crystal  space group  system  method  result
LaAlTa2O8  Cm, no. 8  -  revPBE0  calculated largest energy gap near the Fermi level 5.750 eV; calculated E_LUMO − E_HOMO 5.750 eV
Zr2Ti2Se5S3  Cm, no. 8  -  r2SCAN+D3(BJ)  volume per atom 22.7 Å3/atom
Hf2N2O  P21/m  -  HSE  a-axis length 4.254 Å; unit-cell parameter b 3.433 Å; c 8.670 Å; volumetric mass density 10.70 g/cc; avg. NN distance rNN 2.063 Å; angle between the a and c axes of the conventional cell 100.5 °
orthorhombic KCNS (010)  -  t_film = 13.1 Å  GGA-PBEsol  specific surface energy 0.18 J/m^2